At the HSE06 hybrid DFT level, Ag2SiSTe2 (space group Cmc2_1) shows a calculated energy gap of 1.38 eV.
According to HSE12s, Y3Au4Ga2 (space group C2/m) has a calculated energy gap of 0.00 eV.
According to optB88-vdW, an ultrathin sheet of PdBr3 (space group C2/m) (3 layers) has a calculated energy gap of 0.00 eV.
At the BEEF-vdW level, a film with its surfaces parallel to the (001) planes of ordered Ba0.5Sr0.5 (about 10 Å thick, with La for the outermost Ba) shows a calculated energy gap of 0.00 eV.